DFT results

When the reaction Ru(EtCp)2 → C14H17Ru* + H* (by C-H scission; Ru(EtCp)2 = bis(ethylcyclopentadienyl)ruthenium) at a full inhibitor layer of butyl(dimethylamino)dimethylsilane (bound by SiMe2(nBu)(NMe2) → SiC8H20N* + ½ H2; 1.3 per nm²), less one molecule per cell, on pristine Cu(111) (1.48 nm² surface unit cell, gas-phase pressure of 10 Pa) is calculated with transition-state theory on optB88-vdW//r²SCAN+rVV10 (remark: not checked against measurements; an unconfirmed saddle; the inhibitors move aside, over an unknown barrier; with estimated vibrations), the k_B T² d ln k/dT for the reaction from the adsorbed state at 250 °C is 1.51 eV, the log10 of the forward rate constant from the adsorbed state (s⁻¹) at 250 °C is -0.6, the lg(k_rev/s⁻¹), T = 250 °C is 9.3 and the log10 γ (γ = reaction probability per collision) at 250 °C is -8.1.
We ran transition-state theory on HSE06-D3(BJ)//r²SCAN+rVV10 on the reaction O-H* + HfCl4 → O-HfCl3* + HCl on GaN(0001) with three OH and one H₂O per four surface Ga atoms (1.05 nm² surface unit cell, gas-phase pressure of 10 Pa) (remark: r2SCAN+rVV10 missed its lab check on sticking probabilities; a lower path may exist; includes a surface proton's move; other bonds change too; the polar slab has an unscreened field; the slab has a lower form) and found that its k_B T² d ln k/dT for the reaction from the adsorbed state at 250 °C is 0.25 eV and its log10 of the forward rate constant from the adsorbed state (s⁻¹) at 250 °C is 10.0.
We ran transition-state theory on HSE06-D3(BJ)//r²SCAN+rVV10 on the reaction Hf(NEtMe)4 → HfC12H32N4(H)* (in which the surface's O-H bond parts, with what it took from the surface in brackets; Hf(NEtMe)4 = tetrakis(ethylmethylamido)hafnium) at a full inhibitor layer of trimethoxy(propyl)silane (bound by Si(nPr)(OMe)3 + H* → SiC5H13O2* + CH4O; 2.5 per nm²), less one molecule per cell, on a-HfO₂ with an OH site density of 6.7 sites/nm² (1.19 nm² surface unit cell, gas-phase pressure of 10 Pa) (remark: not checked against measurements; crowded by its periodic images; one patch of a glass that a learned potential made; with estimated vibrations) and found that its k_B T² d ln k/dT for the reaction from the adsorbed state at 250 °C is 0.45 eV and its log10 of the forward turnover frequency in s⁻¹ at 250 °C, neglecting the reverse reaction is -0.4.
When the reaction O-H* + Ir(MeCp)(chd) → O-Ir(chd)* + MeCpH (Ir(MeCp)(chd) = (1,3-cyclohexadiene)(methylcyclopentadienyl)iridium) at a full inhibitor layer of (dimethylamino)trimethylsilane (bound by SiMe3(NMe2) + H* → SiC3H9* + C2H7N; 0.7 per nm²) on methylated amorphous SiO2 (a model of SiOCH), with 2.8 Si-CH3 and 1.4 OH per nm² (1.45 nm² cell, gas at 10 Pa) is calculated with transition-state theory on rev-vdW-DF2//r²SCAN+rVV10 (remark: not checked against measurements; one patch of a glass that a learned potential made; the slab may have a lower form; with estimated vibrations), the k_B T² d ln k/dT for the reaction from the adsorbed state at 250 °C is 1.72 eV, the log10 of the forward rate constant from the adsorbed state (s⁻¹) at 250 °C is -3.3, the lg(k_rev/s⁻¹), T = 250 °C is 7.9, the E_a,des of the gaseous product at 250 °C (Arrhenius) is 1.03 eV, the decadic logarithm of the rate constant for release of the gaseous product from the surface in s⁻¹ at 250 °C is 8.4 and the log10 γ (γ = reaction probability per collision) at 250 °C is -16.8.
We ran transition-state theory on rev-vdW-DF2//r²SCAN+rVV10 on the reaction [C4H9S]* + MoO2Cl2 → Cl* + [C4H9S]MoO2Cl* at a full inhibitor layer of butanethiol (bound by BuSH → C4H9S* + ½ H2; 6.1 per nm²) on bare W(110) (1.48 nm² cell, gas at 10 Pa) (remark: not checked against measurements; from a constrained structure, not a true saddle; the adsorbed precursor is ionized, so this holds only at about one per cell; the top may be a constrained point on the way into the layer; with estimated vibrations) and found that its k_B T² d ln k/dT for the reaction from the adsorbed state at 400 °C is 2.63 eV and its log10 of the forward rate constant from the adsorbed state (s⁻¹) at 400 °C is -7.7.
We ran transition-state theory on r²SCAN+rVV10 on the reaction O-H* + MoO2Cl2 → O-MoO2Cl* + HCl at a full inhibitor layer of butylsilane (bound by SiH3(nBu) + H* → SiC4H11* + H2; 2.7 per nm²) on a-Al₂O₃ with an OH site density of 7.2 sites/nm² (1.11 nm² surface unit cell, gas-phase pressure of 10 Pa) (remark: not checked against measurements; one patch of a glass that a learned potential made; the slab has a lower form; with estimated vibrations) and found that its k_B T² d ln k/dT for the reaction from the adsorbed state at 400 °C is 0.37 eV, its lg(A/s⁻¹) for the forward reaction of the adsorbed reactant, T = 400 °C is 13.2, its log10 of the forward rate constant from the adsorbed state (s⁻¹) at 400 °C is 10.5, its lg(k_rev/s⁻¹), T = 400 °C is 10.3, its E_a,des of the gaseous product at 400 °C (Arrhenius) is 0.45 eV and its log10 of the frequency factor for desorption of the gaseous product in s⁻¹ at 400 °C is 16.0.
When the reaction [C3H9O3Si]* + HfCl4 → Cl* + [C3H9O3Si]HfCl3* at a full inhibitor layer of trimethoxy(propyl)silane (bound by Si(nPr)(OMe)3 → SiC6H15O3* + ½ H2; 1.4 per nm²), less one molecule per cell, on pristine Co(0001) (1.47 nm² surface unit cell, gas-phase pressure of 10 Pa) is calculated with transition-state theory on r²SCAN+rVV10 (remark: not checked against measurements; a higher saddle may lie on the way; from a constrained structure, not a true saddle; with estimated vibrations), the k_B T² d ln k/dT for the reaction from the adsorbed state at 250 °C is 0.04 eV, the lg(A/s⁻¹) for the forward reaction of the adsorbed reactant, T = 250 °C is 13.1, the log10 of the forward rate constant from the adsorbed state (s⁻¹) at 250 °C is 12.8, the lg(k_rev/s⁻¹), T = 250 °C is 7.3 and the log10 γ (γ = reaction probability per collision) at 250 °C is 0.0.
We ran transition-state theory on rev-vdW-DF2//r²SCAN+rVV10 on the reaction aniline → NHPh* + H* (by N-H scission) on 2×1-reconstructed Ge(100) with both atoms of each dimer terminated by one H apiece (1.28 nm² surface unit cell, gas-phase pressure of 10 Pa) (remark: this method missed its lab check on sticking probabilities) and found that its k_B T² d ln k/dT for the reaction from the adsorbed state at 250 °C is 0.97 eV, its log10 of the forward rate constant from the adsorbed state (s⁻¹) at 250 °C is 2.1, its lg(k_rev/s⁻¹), T = 250 °C is 6.9 and its log10 of the forward turnover frequency in s⁻¹ at 250 °C, neglecting the reverse reaction is -7.2.
When the reaction Si-H* + Si3H8 → Si-SiH3* + SiH3(SiH3) on hydrogen-terminated silicon (110) surface with one H atom on each topmost Si (1.25 nm² surface unit cell, gas-phase pressure of 10 Pa) is calculated with transition-state theory on rev-vdW-DF2//r²SCAN+rVV10 (remark: this method missed its lab check on sticking probabilities), the k_B T² d ln k/dT for the reaction from the adsorbed state at 250 °C is 2.28 eV, the log10 of the forward rate constant from the adsorbed state (s⁻¹) at 250 °C is -10.3, the lg(k_rev/s⁻¹), T = 250 °C is -10.7 and the log10 γ (γ = reaction probability per collision) at 250 °C is -24.1.
When the reaction O-[C6H11]* + Hf(NMe2)4 → O-Hf(NMe2)3* + [C6H11]NMe2* (Hf(NMe2)4 = tetrakis(dimethylamido)hafnium) at a full inhibitor layer of 3-hexyne (bound by hexyne + H* → C6H11*; 2.8 per nm²) on OH-terminated wz-CoO(0001), 5.7 bridge-bonded OH per nm², a model for cobalt's native oxide (1.40 nm² surface unit cell, gas-phase pressure of 10 Pa) is calculated with transition-state theory on optB88-vdW//r²SCAN+rVV10 (remark: not checked against measurements; from a constrained structure, not a true saddle; other bonds change too; this method nearly closes the oxide's gap; with estimated vibrations), the k_B T² d ln k/dT for the reaction from the adsorbed state at 250 °C is 3.87 eV, the log10 of the forward rate constant from the adsorbed state (s⁻¹) at 250 °C is -27.3 and the log10 γ (γ = reaction probability per collision) at 250 °C is -39.8.
We ran transition-state theory on rev-vdW-DF2//r²SCAN+rVV10 on the reaction Ru(cymene)(chd) → Ru(chd)* + cymene* (Ru(cymene)(chd) = (1,3-cyclohexadiene)(p-cymene)ruthenium) at a full inhibitor layer of aniline (bound by aniline → C6H6N* + ½ H2; 4.5 per nm²) on bare TiN(100) (1.78 nm² cell, gas at 10 Pa) (remark: not checked against measurements; a surface atom is drawn up, over an unknown barrier; from a constrained structure, not a true saddle; its electronic state is in doubt; with estimated vibrations) and found that its k_B T² d ln k/dT for the reaction from the adsorbed state at 250 °C is 5.98 eV, its log10 of the forward rate constant from the adsorbed state (s⁻¹) at 250 °C is -45.0 and its log10 γ (γ = reaction probability per collision) at 250 °C is -59.7.
When the reaction O-[C3H9Si]* + Hf(NMe2)4 → O-Hf(NMe2)3* + [C3H9Si]NMe2 (Hf(NMe2)4 = tetrakis(dimethylamido)hafnium) at a full inhibitor layer of (dimethylamino)trimethylsilane (bound by SiMe3(NMe2) + H* → SiC3H9* + C2H7N; 3.3 per nm²) on Si₀.₅Ge₀.₅(100):OH,H with OH on Si and H on Ge in each dimer, alternating sides along the row (1.22 nm² surface unit cell, gas-phase pressure of 10 Pa) is calculated with transition-state theory on HSE06-D3(BJ)//r²SCAN+rVV10 (remark: not checked against measurements; from a constrained structure, not a true saddle; one random arrangement of the alloy; with estimated vibrations), the k_B T² d ln k/dT for the reaction from the adsorbed state at 250 °C is 3.39 eV, the log10 of the forward rate constant from the adsorbed state (s⁻¹) at 250 °C is -23.9 and the log10 γ (γ = reaction probability per collision) at 250 °C is -38.1.